We ran TM on Sc2PS [#123] (remark: doubtful) and found that its formation energy referenced to the Fm-3m phases of ScS and ScP is -54.48 meV atom⁻¹.
When Sc4P3S [#221] is calculated with LAK (remark: doubtful: it includes the strain energy of another functional's geometry), the formation energy referenced to the Fm-3m phases of ScS and ScP is -60.87 meV atom⁻¹.